First-principles data

Mg2Ti2Ir2InAl (P-4m2), +0.5% biaxial strain in the (001) plane / PBEsol (remark: doubtful) / CBM effective mass: 0.99 m_0
LiHg2InSe2S2 (P-4) / PBEsol / CBM effective mass: 0.10 m_0
Mg2HfZrN4 (P2/m) / HSE06 (remark: doubtful) / CBM effective mass: 0.35 m_0
tantalum(IV) oxide (I4_1/a), applied [110]–[001] shear of +1.5% / HSEsol / CBM effective mass: 1.11 m_0
SrLuF5 (C2/c) / r2SCAN / CBM effective mass: 0.61 m_0
KNaSr2Cl6 (R3), -1.6% (10-10) biaxial strain / r2SCAN / CBM effective mass: 0.45 m_0
barium lithium orthosilicate (I-42m), -1% (100) biaxial strain / TASK (remark: doubtful) / CBM effective mass: 1.41 m_0
LiC2S2 (C2/m) / PBEsol / CBM effective mass: 0.53 m_0
In2Ti2O7 (C2/m) / HLE17 (remark: doubtful) / CBM effective mass: 1.75 m_0
Na3Cu3P2Se2S6 (P1) / PBEsol / CBM effective mass: 0.27 m_0
HfAl2F8 (C2/m), +1% (010) biaxial strain / PBEsol (remark: doubtful) / CBM effective mass: 6.41 m_0
K4Ag3AuZr2S8 (C2), uniaxial ε_[001] = +1.6%, ε⊥ = 0 / HSE06 / CBM effective mass: 0.39 m_0
CsBaP (P4/nmm) / PBEsol / CBM effective mass: 0.31 m_0
Li2RaGeSe4 (I-42m), uniaxial ε_[100] = -2.4%, ε⊥ = 0 / PBEsol / CBM effective mass: 0.38 m_0
C52H46S4 (P-1) / LDA (remark: doubtful) / CBM effective mass: 2.46 m_0
C6H2F4O2 (P2_1/c), (010) biaxial strain, ε∥ = +3%, ε⊥ = 0 / rVV10 / CBM effective mass: 0.62 m_0
carbon dioxide (Pa-3), at 1 GPa / HSEsol / CBM effective mass: 0.70 m_0
Sr2SnPtO6 (Fm-3m) / r2SCAN (remark: doubtful: the gap is so narrow that the bands may be inverted) / CBM effective mass: 0.30 m_0
LiAgC2 (P-6m2), +3% biaxial strain in the (0001) plane, other dimensions held / MN15-L / CBM effective mass: 0.37 m_0
C7H5Cl2NO2 (P-1), fixed C7H5Br2NO2 cell / r²SCAN+D3(BJ) (remark: doubtful) / CBM effective mass: 6.01 m_0
C2N2S (Pbca) / rVV10 / CBM effective mass: 1.69 m_0
Na2GeMoN4 (I-4) / mBJ+SOC / CBM effective mass: 0.76 m_0
C4HAs5 (P2_1/c) / rVV10 / CBM effective mass: 0.98 m_0
B2S2O9 (C2), +0.5% (001) biaxial strain / HSE06+D3 / CBM effective mass: 0.60 m_0
GeHF3 (P6_3), at 8 GPa / LDA (remark: doubtful) / CBM effective mass: 2.53 m_0
PbHg3SeTe3 (Pmm2) / PBEsol+D3(BJ) / CBM effective mass: 0.19 m_0
NaLiCrO4 (I-4) / HLE17 / CBM effective mass: 7.06 m_0
RbBeSb (P6_3/mmc) / PBEsol / CBM effective mass: 0.35 m_0
BaB2GeO6 (R-3) / PBEsol (remark: doubtful: two programs disagree under PBEsol) / CBM effective mass: 1.29 m_0
In2Al2STe3 (P3m1), +2% (0001) biaxial strain / r²SCAN+D3(BJ) / CBM effective mass: 0.18 m_0
HP1-SiS2 (P21/c), +3.6% shear strain between [010] and [100] / r²SCAN+D3(BJ) / CBM effective mass: 0.56 m_0
ThZrTiO6 (Cm), under uniaxial strain of -0.8% in the [100] direction / HSE06 (remark: doubtful) / CBM effective mass: 2.71 m_0